compound	space group	method	remark	energy of mixing from HfWO5 and HfMoO5 in the Pm structure [meV/atom]
Hf2MoWO10	Cm	PBE	doubtful: it includes the strain energy of another functional's geometry	1.320